Simulation summary

| Formula | Space group | Case | Method | Result |
|---|---|---|---|---|
| W2B | I4/mcm | - | DFT (r2SCAN) | shear modulus 168 GPa; Young's modulus 435 GPa |
| Ca$_{3}$GaN | Pm$\bar{3}$m, no. 221 | - | DFT (r2SCAN) | calculated band gap 0.00 eV |
| Ga$_{8}$Ni$_{3}$Y$_{3}$ | Immm, no. 71 | - | DFT (PBEsol) | density 7.16 g/cm³; states at Fermi level 0.44 per eV per atom |
| InRh$_{2}$Si | Pnma, no. 62 | temperature: 1250, phases: crystal | DFT (r2SCAN) | volume of the crystal at 1250 K, by ab initio dynamics 16.35 Å³ per atom |